First-principles data

Q: What does r2SCAN meta-GGA give for a substitutional Cd impurity at the Pb site (3-fold site) in tetragonal Pb3O4 (site fraction 1/12)?
A: The substitution energy is 0.83 eV.

Q: What does PBEsol+DMFT give for L12 CrPt3?
A: The largest lasting moment of a d shell in the paramagnet is 3.505 μB and the largest instantaneous moment of a d shell is 3.753 μB.

Task: estimate the SevenNet-l3i5 (machine-learned potential) result for MgAg2SnTe2Se2 (Fmm2).
Answer: shear modulus (Hill average) 11.06 GPa, Young's modulus (Hill average) 30.29 GPa, highest zone-centre vibration of the computed cell 236.6 cm⁻¹, energy of mixing from MgAg2SnTe4 and MgAg2SnSe4 in the I-42m structure 13.79 meV/atom, Poisson's ratio (Hill average) 0.370 and longitudinal speed of sound in a polycrystal 3.234 km/s

Q: What does r2SCAN meta-GGA give for TaIrZn2 (F-43m) (remark: doubtful: the gap is so narrow that the bands may be inverted)?
A: The mean electron effective mass is 0.78 m_e.

Task: estimate the DFT (PBEsol) result for a (110) film of Hf2Au3 (about 7 Å thick, with Hg for the outermost Au).
Answer: work function 4.26 eV

Task: estimate the HSE06 hybrid DFT result for the (010) surface of IrSiTe (P21/c) (12.5 Å film).
Answer: surface energy 1.55 J/m2

Q: What does rev-vdW-DF2 give for CaPdRhGeP (C2)?
A: The density of states within about 0.4 eV of the Fermi level is 0.586 states/eV per atom.

Task: estimate the HSE06 hybrid DFT result for a substitutional Te impurity at the Se site (next to 1 Pt and 2 Ti) in TiPtS2Se2 (Pm) (site fraction 1/8) (remark: doubtful: it includes the strain energy of another functional's geometry).
Answer: substitution energy 0.36 eV